Formula & Space group & System & Functional & Remark & Result \\
\hline
NbCoTe2 & Cmce & sheet, 2 layers & HSE06+D3(BJ) & - & density of states within about 0.2 eV of the Fermi level 0.317 states/eV per atom \\
Ta₄HfSi₃ & #140 & (101) surface plane, 9.0 Å slab & HISS & - & density of states within about 0.2 eV of the Fermi level 0.331 states/eV per atom \\
AlTaSi & - & thin (0001)-oriented layer, approx. thickness 11 Å, Ga instead of the outermost Al & r2SCAN & doubtful: the average over energy may be far from the value at the Fermi level itself, and can even change the other way & density of states within about 0.2 eV of the Fermi level 0.442 states/eV per atom \\
V2MnPd6 & C2/m & (001) surface, 7.7 Å film & TM & - & density of states within about 0.2 eV of the Fermi level 0.869 states/eV per atom; spin polarisation near the Fermi level 14.85 %; largest spin moment on one atom 3.920 μB \\
Sn₄Ni & #125 & (100) surface plane, 12.5 Å slab & r2SCAN & - & density of states within about 0.2 eV of the Fermi level 0.462 states/eV per atom \\
Y5Bi4S & I4/m & (001) surface, 9.2 Å film & HSE06 & - & density of states within about 0.2 eV of the Fermi level 0.235 states/eV per atom \\
Sc₂PBi & #166 & - & BEEF-vdW & - & density of states within about 0.2 eV of the Fermi level 0.357 states/eV per atom; mean Fermi velocity 4.806 10⁵ m/s \\
Al₄AuPdY₂ & #38 & (010) surface plane, 8.7 Å slab & SCAN+rVV10 & - & density of states within about 0.2 eV of the Fermi level 0.486 states/eV per atom \\